Crystal; Space group; System; Theory; Work function [eV]
ZnLa8; I4/mmm; (110) facet, 7.5 Å film; vdW-DF; 2.01
Mo4W5Ta; P4/mmm; (110) facet, 6.7 Å film; DFT-r2SCAN; 4.81